DFT results

When Zr2ScN (space group Cmmm) is calculated with PBEsol, the electron-phonon resistivity at 300 K is 22.1 μΩ cm.
When PdW4Si5 (space group P4/mmm) is calculated with MS-B86bl, the N(E) within ~0.2 eV of E_F is 0.682 states/eV per atom.
When CuAgSrGe2 (space group I-4m2) is calculated with r2SCAN, the density ρ is 6.707 g/cc, the average distance from each atom to its closest neighbor is 2.703 Å, the unit cell dimension a is 4.368 Å, the c-axis lattice parameter is 10.49 Å and the average distance from the Ag site to its 4 nearest neighbors is 2.576 Å.
When AlZnPO (space group Pca21) is calculated with r2SCAN, the density ρ is 3.727 g/cc, the average distance from each atom to its closest neighbor is 2.000 Å, the unit cell dimension a is 6.090 Å, the unit-cell parameter b is 6.971 Å, the c-axis lattice parameter is 5.849 Å and the average distance from the P site to its 4 nearest neighbors is 2.326 Å.
When Sn2Ge3C (space group P3m1) (biaxial ε_∥ = +1.2%, (10-10) plane) is calculated with LDA, the N(E) within ~0.2 eV of E_F is 0.126 states/eV per atom.
When AgCu5 (space group P4/mmm) is calculated with BEEF-vdW, the lowest Γ-point phonon frequency excluding acoustic modes (imaginary reported as negative) is 74.67 cm-1.
We ran r2SCAN on Ag4Ge2S4TeSe (space group Cm) and found that its average volume per atom is 24.4 Å³/atom.
We ran GAM on SrCa2NP (space group P4/mmm) and found that its average volume per atom is 23.4 Å³/atom.
We ran LDA on monoclinic Ag2CO3 and found that its calculated smallest direct gap is 1.222 eV.
When Tl2GaZr (space group I4/mmm) is calculated with HSE06, the calculated bandgap is 0.00 eV.
When ordered Ta0.75Nb0.25N (space group P-6m2) is calculated with r2SCAN, the calculated bandgap is 0.00 eV.
When LiZnAs (F-43m) is measured, the band gap is 1.51 eV. We ran PBEsol0 on half-Heusler LiZnAs (space group F-43m) and found that its calculated bandgap is 1.99 eV.
When In2Al3AsBi4 (space group R3m) is calculated with r2SCAN+SOC, the N(E) within ~0.2 eV of E_F is 0.070 states/eV per atom.
We ran PET-OMat-S (machine-learned potential) on NbHfN2 (space group Pmma) and found that its average volume per atom is 11.3 Å³/atom.
When Sr3BPO3 (space group P63/mmc) is calculated with r2SCANh, the calculated smallest direct gap is 3.233 eV.
We ran TM on wurtz-stannite CdCu2SiSe4 (under uniaxial strain of +3% in the [010] direction) and found that its calculated smallest direct gap is 0.557 eV.